Formula, Case, Theory, Remark, Transition-state energy relative to the separated reactants [eV], Activation energy E_a referenced to the adsorbed state [eV]
α-cristobalite SiO2(101) with 4.9 Q³ silanols per nm², "reaction O-[C3H9Si]* + Ru(EtCp)2 → O-Ru(EtCp)* + [C3H9Si]EtCp (Ru(EtCp)2 = bis(ethylcyclopentadienyl)ruthenium) at a full inhibitor layer of (dimethylamino)trimethylsilane (bound by SiMe3(NMe2) + H* → SiC3H9* + C2H7N; 2.5 per nm²), less one molecule per cell,, surface cell area 1.63 nm²", r²SCAN+rVV10, "not checked against measurements; a higher saddle may lie on the way; from a constrained structure, not a true saddle", 2.73, 3.58